Simulation summary

- rhombohedral indium gallium zinc oxide (ZnInGaO4) (#160), Zn-site Er, ordered host, 1×10²⁰ defects per cm³ in charge state +1, excluding free-carrier scattering: r2SCAN + T-matrix and Boltzmann transport (remark: this method missed its lab check on dopants that give free carriers; the real, disordered material conducts heat much less well) mean inverse phonon lifetime at 1.5 THz from the defect mass difference alone 2.6 ns⁻¹
- monoclinic gallium oxide, Ga-site Mn, Ga_oct site, q = 0, total spin moment 4 μB per defect, 1×10²⁰ defects cm⁻³: HSE06 (partly with r2SCAN force constants) + T-matrix and Boltzmann transport (remark: the same calculation in r2SCAN missed its lab check; leaves out scattering by the defect's spin or reorientation) mean inverse phonon lifetime at 1.5 THz from the defect mass difference alone 0.019 ns⁻¹, mean inverse phonon lifetime at 2 THz from the defect mass difference alone 0.070 ns⁻¹, mean inverse phonon lifetime at 3 THz from the defect mass difference alone 0.36 ns⁻¹, mean inverse phonon lifetime at 4 THz from the defect mass difference alone 3.1 ns⁻¹, mean inverse phonon lifetime at 6 THz from the defect mass difference alone 5.7 ns⁻¹